DFT (PBEsol) gives a neutral Ni-on-P antisite (site 1 of 2) in SrZrNi4P4 [C2/m] (30-atom cell) an average DOS within approximately ±0.4 eV of the Fermi level of 0.474 states/eV per atom.
r²SCAN+D3(BJ)-ATM gives a bismuth-for-platinum substitution (BiPt) (next to 6 Se) in Pt3S2Se4 [P-3m1, #164] (substituted fraction x = 1/12) (remark: doubtful: it includes the strain energy of another functional's geometry) a ΔE_sub of 1.38 eV.
DFT (PBEsol) predicts that strontium copper arsenide (SrCu2As2) [P-3m1, #164] has an average DOS within approximately ±0.4 eV of the Fermi level of 0.618 states/eV per atom.
DFT (PBE) gives cobalt molybdenum germanide (CoMoGe2) [P21, #4] a calculated band gap of 0.00 eV.
SevenNet-l3i5+D3(BJ) (machine-learned potential) gives the (100) surface plane of monoclinic AlGaO3 [C2/m, #12] (11.8 Å thin film) a surface energy σ of 0.72 J/m2.
revPBE gives TiSiO4 [Pnc2] a calculated largest spacing between adjacent energy levels near the Fermi level of 2.265 eV and a calculated electronic gap between occupied and empty levels of 2.265 eV.
DFT (PBEsol) gives aluminum gallium arsenide (AlGaAs2) [Cm, #8] a shear modulus (VRH average) of 39.34 GPa, an E_VRH of 99.77 GPa and an enthalpy of mixing ΔH_mix from the P63mc end members GaAs and AlAs of 2.943 meV per atom.
DFT-LDA predicts that MoSeTe [R3m, #160] has a lowest optical-branch frequency at the BZ center (negative for an imaginary mode) of 141.5 1/cm.